| Formula | Space group | Method | Result |
|---|---|---|---|
| PtPdNi₂V | P2₁/m, no. 11 | DFT-r2SCAN | V quadrupolar asymmetry parameter ηQ 0.08 |
| Pt₂CaLiSi₂ | P3̄m1, no. 164 | DFT-r2SCAN | Pt quadrupolar asymmetry parameter ηQ 0.00 |
| Ir₂CoCa₂ | Immm, no. 71 | DFT-r2SCAN | Co quadrupolar asymmetry parameter ηQ 0.77 |
| Pt₃NiCo₄ | Immm, no. 71 | DFT-r2SCAN | Ni quadrupolar asymmetry parameter ηQ 0.44 |
| Ba2Au6Si3 | P-62m | DFT-r2SCAN | Si quadrupolar asymmetry parameter ηQ 0.55 |
| GaIr₅Hf₂B₂ | P4/mbm, no. 127 | DFT-r2SCAN | Hf quadrupolar asymmetry parameter ηQ 0.20 |
| Pt₅VTi₂ | Ibam, no. 72 | DFT-r2SCAN | V quadrupolar asymmetry parameter ηQ 0.14 |
| Pt₆RhW₂ | C2/m, no. 12 | DFT-r2SCAN | W quadrupolar asymmetry parameter ηQ 0.98 |